NaTaO3 crystallized in a perovskite lattice, P-1 phase, (110) film, biaxial strain of 0% / r2SCAN+rVV10 (remark: not checked against measurements) / effective coordination number of Ta: 6 / largest tantalum shift from the ideal position: 0.00 Å / largest oxygen shift from the ideal position: 0.43 Å